Simulation summary

Ti-site Ta (Ta_{Ti}) in TiNb2Ru3 (space group P4/mmm) (substitution level 1/4) was studied in optB88-vdW, where its density of states within about 0.4 eV of the Fermi level equals 0.962 states/eV per atom.
Within mBJ, RhPS (space group P213) is found to have a median energy of the optical transitions of 3.974 eV.
Ca3MgGe8O20 (space group Pm) was studied in r²SCAN, where its volume equals 10.7 Å³ per atom.
A (100) slab of LaFeIrSi2 (space group I-4m2) (slab thickness = 10.2 Å) was studied in PBEsol, where its surface energy equals 2.05 J/m².
Within r²SCAN, a neutral vacant La site (Va_{La}) in CsLaTe2 (space group R-3m) (supercell of 28 atoms) is found to have a net spin moment of the cell of 3 μB and a largest spin moment on one atom of 0.347 μB.
A neutral Zn-on-Mo antisite defect (Zn_{Mo}) in MoRh2Zn (space group P4/mmm) (supercell of 32 atoms) was studied in PBEsol, where its mean outward shift of the defect site's first shell of neighbours equals -0.003 Å and its largest shift of a host atom equals 0.046 Å.
Within r²SCAN, Ba4SbAsH2 (space group Imma) is found to have a volume of 30.6 Å³ per atom.
A neutral Ti-on-Ta antisite defect (Ti_{Ta}) (next to 1 Ti and 7 W) in TiTa6W5 (space group Immm) (vs. pure elements, 24 atoms/cell) was studied in rev-vdW-DF2 (remark: doubtful: it includes the strain energy of another functional's geometry), where its formation energy equals 0.31 eV.
A (001) slab of CeAgSi2 (space group Cmcm) (slab thickness = 8.3 Å) was studied in PET-OMat-S (machine-learned potential), where its surface energy equals 1.07 J/m².
Within PBEsol, CaMgZn2Se4 (space group Amm2) is found to have a computed band gap of 1.63 eV.
Within HISS, a (010) slab of Na5InO4 (space group Pmmn) (slab thickness = 7.6 Å) is found to have an ionization potential of 4.86 eV.
Cu-site Ga (Ga_{Cu}) in LaCuO3 (space group R-3c) (substitution level 1/8) was studied in HSE06 (remark: doubtful: the cells may differ in a second way, such as a distortion that only some of them made, so their differences needn't come from the stated change), where its density of states within about 0.4 eV of the Fermi level equals 0.117 states/eV per atom.
Within r2SCAN+SOC, N-site P (P_{N}) (site 3 of 6) in ordered Zr0.5Ti0.5N (space group P4mm) (substitution level 1/24) is found to have a density of states within about 0.4 eV of the Fermi level of 0.401 states/eV per atom.
Within PBEsol, HfZr3Ni4Au2 (space group Amm2) is found to have a formation energy of -0.60 eV per atom.
Cs2TlSb (space group Imm2) was studied in r2SCAN+rVV10+SOC (remark: doubtful: it includes the strain energy of another functional's geometry), where its formation energy equals -0.50 eV per atom.
Within r²SCAN, a (100) slab of HoSF (space group P4/nmm) (slab thickness = 5.6 Å) (remark: doubtful: the cell isn't fully relaxed) is found to have a surface energy of 0.19 J/m².
Within HISS, a (010) slab of Sc6ZnSe5 (space group C2/m) (slab thickness = 11.4 Å) (remark: doubtful: it includes the strain energy of another functional's geometry) is found to have a surface energy of 0.89 J/m².
A (110) slab of MoPt2Ag (space group P4/mmm) (slab thickness = 5.9 Å) was studied in r2SCAN+SOC, where its work function equals 4.80 eV.
Within HSE06, a neutral vacant Te site (Va_{Te}) (site 10 of 10) in Ta4WTe10 (space group Cm) (supercell of 45 atoms) is found to have a density of states within about 0.4 eV of the Fermi level of 0.580 states/eV per atom.
Within r2SCAN+rVV10, Ru-site In (In_{Ru}) (site 1 of 2) in Ru2IrCo3 (space group Amm2) (substitution level 1/12) is found to have a density of states within about 0.4 eV of the Fermi level of 1.118 states/eV per atom, a spin polarisation near the Fermi level of 0.15 %, a net spin moment of the cell of 34.47 μB and a largest spin moment on one atom of 1.889 μB.
The (110) surface of Pd2B (space group Pnnm) (3.5 Å film) was studied in r2SCAN+SOC (remark: doubtful: it includes the strain energy of another functional's geometry), where its surface energy equals 1.45 J/m².
Within MS2, ScPtSn (space group P-62m) is found to have a density of states within about 0.4 eV of the Fermi level of 0.312 states/eV per atom.
Within r²SCAN, TiRh4Zn2Ga (space group P4/mmm) is found to have a computed band gap of 0.00 eV.
A (100) slab of Hf2NiSi2 (space group P4/mbm) (slab thickness = 12.3 Å) was studied in mBEEF (remark: doubtful: it includes the strain energy of another functional's geometry), where its surface energy equals 2.18 J/m².
Within r²SCAN, S-site Cl (Cl_{S}) (6-fold site) in ScTl2BiS4 (space group P2/m) (substitution level 1/16) is found to have a substitution energy of -0.01 eV.
Within rVV10, CrTe2I (space group C2/m) (remark: without LO-TO splitting) is found to have a highest zone-center phonon frequency of 233 cm⁻¹.
Within LDA, a (100) slab of In8Al (space group I4/mmm) (slab thickness = 10.1 Å) (remark: doubtful) is found to have a density of states within about 0.2 eV of the Fermi level of 0.460 states/eV per atom.
Neutral interstitial Ti (Ti_{i}) in ScTi3 (space group P63/mmc) (titanium-rich, 24 atoms/cell) was studied in r²SCAN, where its formation energy equals 2.30 eV.
Mn3Sn2S2 (space group R-3m) was studied in PBEsol+DMFT, where its largest lasting moment of a d shell in the paramagnet equals 1.980 μB and its largest instantaneous moment of a d shell equals 2.597 μB.
Ta4Pt (space group P-1) was studied in PBEsol, where its volume equals 17.1 Å³ per atom.
Within HSE06+D3(BJ), a neutral vacant S site (Va_{S}) (site 4 of 8) in TaW2MoS8 (space group Cm) (supercell of 24 atoms) is found to have a density of states within about 0.4 eV of the Fermi level of 0.122 states/eV per atom.
Within r2SCAN+rVV10, a (001) slab of orthorhombic yttrium nickelate perovskite (slab thickness = 5.1 Å) is found to have an electron affinity of 5.63 eV.